DFT results

Calculations on a sodium atom occupying a gallium lattice site in gallium nitride (GaN) (charge +1, spin 3/2, about C3v symmetry, nucleus: Ga with 4 N at 1.94 to 1.95 Å, 3.45 Å from the atom with the most spin, mean of 3 alike) with r2SCAN on HSE06 geometries (remark: the sign means little, as η is near 1) yield a quadrupole coupling eQVzz/h of ⁶⁹Ga of 2.15 MHz.